First-principles data

[PBEsol] ordered NaMnP0.5As0.5 (No. 99), AFM stacking of FM (100) layers: density = 4.008 g/cm³, mean distance to the nearest neighbour = 2.593 Å
[PBEsol] La2PtO4 (I4/mmm): density = 8.724 g/cm³, mean distance to the nearest neighbour = 2.215 Å, lattice constant a = 4.034 Å, lattice constant c = 12.56 Å, mean distance from the Pt site to its 4 nearest neighbours = 2.017 Å